Simulation summary

Within HSE06, CdCN₂ in R3̄m (-2.4% biaxial strain in the (0001) plane, other dimensions held) (remark: doubtful) is found to have a hole effective mass (harmonic mean over directions) of 0.784 m0.

NiPd5Cd2 in I4/mmm was studied in PBEsol+SOC, where its calculated Eg equals 0.00 eV.

Co₂Fe₄Ni₃ in C2/m was studied in PBEsol, where its DOS within ~0.2 eV of EF equals 1.015 states/eV per atom, its electron spin polarization in an energy window around EF equals -50.28 % and its maximum local spin moment equals 2.471 μB.

Hf₂Co₇ in C2/m was studied in rMS-RPBEl, where its calculated Eg equals 0.00 eV.

Within TASK, Cs₂BaCd₂S₄ in C2/m (remark: doubtful) is found to have a hole effective mass (harmonic mean over directions) of 1.625 m0.

Within rev-vdW-DF2, GeBr₃ in R3̄ (on the lattice of GeI3) is found to have an average electron effective mass of 1.33 m0.

Within SevenNet-l3i5 (machine-learned potential), Y3LuC3 in Cc is found to have a volume of 16.9 Å^3/atom.

Within r2SCAN, Hf₄MnRh₃ in P4/mmm (+1.6% uniaxial strain along [110]) is found to have a cell parameter a of 3.271 Å, a cell parameter along the c axis of 12.62 Å, a D_calc of 13.26 g/cm³, an average nearest-neighbor distance of 2.754 Å, a shortest bond length from Hf to its first coordination sphere of 2.736 Å and a longest Hf–neighbour distance in the first coordination sphere of 3.271 Å.